{"formula": "BaIn2Te2Se2", "sg": "Cccm", "xc": "r²SCAN+rVV10", "energy spacing of the two uppermost valence bands [eV]": 0.09}
{"formula": "potassium sodium indium bromide (K2NaInBr6)", "sg": "P2_1/c", "xc": "r²SCAN+rVV10", "energy spacing of the two uppermost valence bands [eV]": 0.00}
{"formula": "rubidium mercury selenide (Rb6HgSe4)", "sg": "P6_3mc", "xc": "r²SCAN+rVV10", "energy spacing of the two uppermost valence bands [eV]": 0.00}
{"formula": "BSeS", "sg": "P-1", "xc": "r²SCAN+rVV10", "energy spacing of the two uppermost valence bands [eV]": 0.74}
{"formula": "YCd4O(BO3)3", "sg": "Cm", "xc": "r2SCAN meta-GGA", "energy spacing of the two uppermost valence bands [eV]": 0.17}
{"formula": "cesium thallium indium bromide (Cs3TlIn2Br6)", "sg": "C2/m", "xc": "r²SCAN+rVV10", "energy spacing of the two uppermost valence bands [eV]": 0.09}
{"formula": "RbKZnSn", "sg": "P21/m", "xc": "r2SCAN meta-GGA", "energy spacing of the two uppermost valence bands [eV]": 0.50}
{"formula": "sodium gallium aluminum selenide (Na2GaAlSe4)", "sg": "I-4", "xc": "r²SCAN+rVV10", "energy spacing of the two uppermost valence bands [eV]": 0.45}
{"formula": "rubidium silver bromide (RbAg2Br3)", "sg": "Cmcm", "xc": "r²SCAN+rVV10", "energy spacing of the two uppermost valence bands [eV]": 0.16}
{"formula": "(CH3NH3)2AgInBr6", "sg": "P-3", "xc": "r²SCAN+rVV10", "energy spacing of the two uppermost valence bands [eV]": 0.00}
{"formula": "PbBAsO5", "sg": "P3_1", "xc": "r2SCAN meta-GGA", "energy spacing of the two uppermost valence bands [eV]": 0.17}
{"formula": "ThBa2PoO6", "sg": "R-3", "xc": "r2SCAN meta-GGA", "energy spacing of the two uppermost valence bands [eV]": 1.53}
{"formula": "K2AtF", "sg": "P4/nmm", "xc": "r²SCAN+rVV10", "energy spacing of the two uppermost valence bands [eV]": 0.00}
{"formula": "cesium indium antimonide (CsInSb)", "sg": "C2/m", "xc": "r²SCAN+rVV10", "energy spacing of the two uppermost valence bands [eV]": 0.50}
{"formula": "HoNa2SbS4", "sg": "P2/m", "xc": "r2SCAN meta-GGA", "energy spacing of the two uppermost valence bands [eV]": 1.54}
{"formula": "Zr7Cs2CI18", "sg": "R-3", "xc": "r²SCAN+rVV10", "energy spacing of the two uppermost valence bands [eV]": 1.11}